{"compound": "V_O + H near the interface of a-SiO₂ on a-InGaZnO₄", "system": "1.6 Å into the amorphous SiO2 from interface 1", "method": "r2SCAN", "remark": "one site in one model; the passivant doesn't stay bonded at the defect; an unsure charge correction; not checked against measurements", "hydrogen binding energy with respect to interstitial H 4.1 Å into amorphous SiO₂ (positive = bound), Fermi level at the valence-band maximum of amorphous InGaZnO₄ [eV]": 0.11, "binding energy relative to interstitial H 4.1 Å into amorphous SiO₂, bound positive, midgap Fermi level of amorphous InGaZnO₄ [eV]": 0.11, "binding energy of H relative to interstitial H at 4.1 Å into the amorphous SiO₂, positive for bound, EF at the a-InGaZnO₄ CBM [eV]": 0.11}